{"compound": "AlN(10-10) surface with every topmost Al capped by one NH2 and every topmost N by one H", "system": "Si atom (in C4H13N2Si; bonded to H and 2 N, and to N of the surface) of the adsorbed product of the step N-H* + SiH(NMe2)3 → N-SiH(NMe2)2* + HNMe2, θ = 1.08 nm⁻²", "method": "HSE06 ΔSCF on r²SCAN+rVV10 geometries", "remark": "not checked against measurements; the product may have lower forms", "Si 2p3/2 core-level shift with respect to Si with H and 3 N neighbors in free SiH(NMe2)3 [eV]": -1.12}